Computed values

Compound; System; Method; Remark; Et − Ev (0/-1), 4H-SiC [eV]; 0/-1 transition level below the CBM of 4H-SiC [eV]; 0/-1 CTL referenced to the VBM of amorphous SiO₂ [eV]; CTL (0/-1) depth below the a-SiO₂ CBM [eV]; Et − Ev (-1/-2), 4H-SiC [eV]; -1/-2 transition level below the CBM of 4H-SiC [eV]
Si on C's site near the interface of nitrided SiO2 on the polar faces of 4H-SiC; 3.1 Å into the 4H-SiC from interface 2, the C face, (000-1), of 4H-SiC against nitrided SiO2, at a site bonded to 4 Si; hybrid DFT (HSE06); "one site in one model; a metastable level; this method missed its lab check"; 3.02; 0.11; 5.33; 2.15; 2.44; 0.70